Simulation summary

- antipolar orthorhombic (Pbca) ZrO2 with La on 6.25% of the cation sites, Ti on 3.12% of the cation sites and compensating vacancies on 1.56% of the O sites, stress-free, one quasi-random Zr29La2TiO63 cell: r²SCAN+rVV10 volume per cation 34.13 Å^3
- short-circuited Al(111)/wurtzite GaN(0001)/Al(111) capacitor, 8 cation planes thick, fcc Al strained to fit the film, single domain: r²SCAN+rVV10 (remark: not checked against measurements) bulk value of the average out-of-plane cation–anion polar shift 0.64 Å
- N(CH3)3 transfer from adsorbed AlH2(N(CH3)3) to the Ru(0001) surface (leaving adsorbed AlH2): harmonic transition-state theory on r²SCAN+rVV10//rev-vdW-DF2 (remark: the same calculation in rev-vdW-DF2 missed its lab check on barriers) log10 of the forward rate constant in s⁻¹ at 200 °C -2.0, log10 of the forward rate constant in s⁻¹ at 300 °C 0.7, log10 of the forward rate constant in s⁻¹ at 400 °C 2.7, log10 of the reverse rate constant in s⁻¹ at 300 °C, per site at unit coverages 5.5
- N vacancy in a sandwich of amorphous Ta2O5 between TiN(001) electrodes, at interface 1 in the electrode's terminating plane, bound to 1 Ta + 5 Ti, defect density 8.6×10¹³ per cm²: hybrid DFT (HSE06) (remark: one site in one model; not checked against measurements) defect formation energy for electrons exchanged with the electrode Fermi level, with respect to N2 molecules 3.16 eV
- hydrogenated amorphous silicon carbon nitride (SiCN:H) with 21 at.% H (model composition Si46N32C26H28), reaction Si-H + NH3 → Si-NH2 + H2 of one molecule with one Si-H bond, at one 1.49 Å bond picked for a low product, with the attacked Si bonded to 1 H, 2 N and 1 C, and the leaving H to 1 Si, in the product: r²SCAN+rVV10 (remark: the glass is a bond-switching model) interatomic distance from the attacked Si center to the N of the reacting molecule 1.72 Å
- gaseous SiOCl, name: chlorooxosilicon: r²SCAN-D4//ωB97X-D3(BJ) (remark: not checked against measurements) ionization energy without geometry relaxation 10.30 eV, vertical electron affinity EA_v 2.35 eV, EA (adiabatic) 2.91 eV, E(neutral) − E(anion) at the anion's equilibrium geometry 3.38 eV
- F-43m SiGe containing 7.3×10²⁰ cm⁻³ of Sn_Ge defects (3.12% of Ge sites), periodically doped ordered alloy, neutral dopants in the -43m-symmetric configuration, cell held at the pristine r2SCAN size and shape: DFT (r2SCAN) (remark: not checked against measurements) interatomic distance from Sn averaged over its first nearest neighbors (1NN) 2.532 Å, Sn displacement from the substitutional site 0.00 Å, average nearest-neighbor distance of the replaced atom in the undoped crystal 2.402 Å
- WN in Pm-3m, Ru(i): PBEsol on r²SCAN geometries (remark: not checked against measurements) solution energy of Ru relative to bulk Ru 1.66 eV
- reaction AsOI2(g) + e⁻ → AsI2⁺(g) + O(g) + 2e⁻: CCSD(T)//ωB97X-D3(BJ) (remark: not checked against measurements) thermodynamic threshold (T = 0 K) 11.47 eV
- gallium zinc oxide (amorphous, 1 Ga per 1 Zn), O atom (bonded to 3 Ga; 3.58 Å from the defect) at interstitial H (charge +1; as a hydroxyl; nearest metals Ga at 2.4 Å, Ga at 2.4 Å, Ga at 2.9 Å, Ga at 3.1 Å and Ga at 3.7 Å): DFT (r2SCAN) (remark: not checked against measurements; a learned potential made the glass; without the cell's charged background, about 0.2 eV higher per unit of positive charge; with the core hole its sign may differ) O 1s binding energy shift in the initial-state approximation, relative to the O mean in the pristine film 0.33 eV, initial-state ΔBE(O 1s) vs. the same atom without the defect 0.08 eV
- bare Mo(110), reaction [C5H4N]* + Mo(NtBu)2(NMe2)2 → NMe2* + [C5H4N]Mo(NtBu)2(NMe2)* (Mo(NtBu)2(NMe2)2 = bis(tert-butylimido)bis(dimethylamido)molybdenum) at a full inhibitor layer of pyridine (bound by pyridine → C5H4N* + ½ H2; 4.6 per nm²), less one molecule per cell,, 1.54 nm² cell: r²SCAN+rVV10 (remark: not checked against measurements) E(adsorbed products) − E(separated reactants) 0.91 eV
- gallium zinc oxide (amorphous, 1 Ga per 2 Zn), Zn atom (bonded to 4 O; 3.67 Å from the defect) at an O vacancy holding one H (charge +1; as H on metal; the missing O was bonded to 2 Ga and 1 Zn; nearest metals Ga at 1.7 Å, Zn at 2.9 Å, Ga at 3.0 Å, Zn at 3.4 Å and Zn at 3.4 Å): DFT (r2SCAN) (remark: such values missed their lab check; a learned potential made the glass) C_Q (e²qQ/h) of ⁶⁷Zn 17.6 MHz, quadrupolar asymmetry 0.64
- NbCl5 adsorbed on bare α-Al2O3(0001), coverage 0.73 per nm², reacted: split into NbCl4 (on Al and O) and Cl (on Al), 1 Nb-Cl bond opened: RPBE-D3//r²SCAN+rVV10 (remark: not checked against measurements; other products may be lower) adsorption energy of the reacted state relative to the gas-phase molecule (negative if exothermic) -3.32 eV
- V_O with 2 added H near the a-Al2O3/a-InGaZnO4 interface, z = 1.6 Å into amorphous InGaZnO4, with z = 0 at interface 2: hybrid DFT (HSE06) (remark: one site in one model; includes a wider rearrangement of the stack; a lower structure may be missing; not checked against measurements) −ΔE for the capture of 2 free H atoms, with q = +2 before and after capture 4.93 eV, total binding energy with respect to 2 isolated H atoms (positive = stable), Fermi level at the a-InGaZnO4 conduction band edge 4.93 eV
- As–Ba pair (neutral atoms, isolated), lowest-lying state found, classical elastic scattering, repulsive part of the interaction, vs. relative kinetic energy: scalar-relativistic LDA (remark: not checked against measurements) transport cross section at 100 eV 5.21 Å², transport cross section at 300 eV 3.21 Å², transport cross section at 1000 eV 1.75 Å², transport cross section at 3000 eV 0.918 Å²
- an adlayer of CN on Ni/Si-terminated NiSi(010) (axes b < a < c), 1.16 nm² cell: optB88-vdW//rev-vdW-DF2 (remark: not checked against measurements; the surface itself rearranges; may be far too high, as forms that rebuild the surface were set aside) Ē_f per adsorbate (θ = 13.9 nm⁻², zero of energy: CH4(g), NH3(g), H2(g)) 2.80 eV
- reaction AlH2(iPr-amd)* → AlH(iPr-amd)* + H* on Al/Ni-terminated NiAl(110), iPr-amd: N,N'-diisopropylacetamidinate: harmonic transition-state theory on rev-vdW-DF2 (remark: this method missed its lab check on barriers) log10 of the forward rate constant in s⁻¹ at 200 °C 12.9, log10 of the forward rate constant in s⁻¹ at 300 °C 13.0, log10 of the forward rate constant in s⁻¹ at 400 °C 13.1, log10 of the reverse rate constant in s⁻¹ at 300 °C, per site at unit coverages 11.5, log10 of the probability of reaction per surface impingement from the gas at 300 °C 0.0
- CH3COH* dissociation to CH2COH* + H* at the (111) surface of rhodium: optB88-vdW//rev-vdW-DF2 (remark: not checked against measurements) energy change of the surface reaction, each species adsorbed on its own -0.02 eV
- amorphous oxide with a metal composition of In:Ga:Zn = 1:3:2, O atom (bonded to 2 In and 2 Ga; 2.89 Å from the defect) at an O vacancy holding one H (charge -1; as H on metal; the missing O was bonded to 1 In, 1 Ga and 2 Zn; nearest metals Zn at 1.4 Å, Ga at 1.6 Å, Zn at 2.3 Å, In at 2.4 Å and Ga at 3.4 Å): DFT (r2SCAN) (remark: not checked against measurements; a learned potential made the glass; it may ionize in a larger cell; metals trap two of the electrons, and in HSE06 such forms are almost never as stable as charge +1; without the cell's charged background, about 0.2 eV higher per unit of positive charge; with the core hole its sign may differ) O 1s binding energy shift in the initial-state approximation, relative to the O mean in the pristine film 0.40 eV, initial-state ΔBE(O 1s) vs. the same atom without the defect -0.07 eV
- β-Si3N4 in P6_3/m, Ba(Si): hybrid DFT (HSE06) PL band width W(300 K) for electron capture by the -1 state 0.74 eV
- orthorhombic (Pca2_1) Hf0.5Zr0.5O2(111) ferroelectric capacitor with N-terminated MoN(0001) electrodes at zero bias, 6-cation-layer film, cation-ordered, MoN electrodes (NiAs structure) strained to the film's lattice, monodomain, sharp interfaces, polarization referenced to the cubic fluorite phase: r²SCAN+rVV10 (remark: not checked against measurements; the electrode is strained by up to 5.4%; an electrode reconstructed) out-of-plane zero-field polarization of the structure at the film center, relative to cubic fluorite 27.0 μC/cm², electric displacement field (D) at the film midplane 26.0 μC/cm², out-of-plane strain at the film center relative to bulk with the same in-plane lattice parameters 0.1 %
- amorphous MoO3 with 4.1 × 10¹⁴ OH/cm² (model of Mo native oxide), bis(tert-butylimido)bis(dimethylamido)molybdenum adsorbed, lateral cell area: 1.46 nm²: HSE06-D3(BJ)//r²SCAN+rVV10 (remark: not checked against measurements; an electron probably moves on adsorption; one patch of a glass that a learned potential made; the adsorbed molecule is an ion) energy change on adsorption of the intact molecule (negative if bound) -1.75 eV
- Ti2N in P4_2/mnm, ruthenium diffusion via vacancies, on the Ti sublattice, in a pair with one Ti vacancy: RPBE on r²SCAN geometries (remark: not checked against measurements; activation energies built on it missed their lab check) 3D migration barrier 2.60 eV, highest saddle-point energy for solute jumps, relative to the most stable solute–vacancy pair 2.60 eV
- bare MgO film surface, (100) orientation, reaction HfCl4 → HfCl3* + Cl* (dissociative adsorption), 1.41 nm² slab cell: rev-vdW-DF2//r²SCAN+rVV10 (remark: not checked against measurements) adsorption energy before reaction (negative if bound) -2.04 eV